When Sc2InGaO6 (P-3m1) (at 3 GPa) is calculated with GW (G₀W₀@PBEsol), the calculated E_g is 3.69 eV. When MnCu₂SnTe₃Se (Cm) is calculated with SevenNet-0 (machine-learned potential), the bulk elastic modulus is 46 GPa. When BiSbAs₂ (R3m) is calculated with optPBE-vdW, the mean density of states in a window of roughly ±0.2 eV centred on E_F is 0.164 states/eV per atom. When CsKCd₂OSe₂ (Cm) is calculated with MACE-MPA-0 (machine-learned potential), the atomic volume is 29.3 Å3/atom. When sodium lithium bismuth bromide (NaLi₂BiBr₆) (R3̄) (ε_biax = +2.25% in the (0001) plane) is calculated with r2SCAN, the unit cell dimension a is 7.138 Å, the lattice constant c is 20.39 Å, the mass density is 4.016 g/cm3, the mean nearest-neighbour distance is 2.755 Å, the distance from sodium to the closest atom in its first coordination shell is 2.978 Å and the longest Na–neighbour distance in the first coordination sphere is 2.978 Å. When MgYCu4 (F-43m) is calculated with PBEsol, the atomic volume is 15.0 Å3/atom. We ran LDA on Bi₂Se₂ICl (Cm) and found that its calculated E_g is 1.08 eV. When Zr₂InZn intermetallic (P4/mmm) is calculated with BLYP, the atomic volume is 21.2 Å3/atom.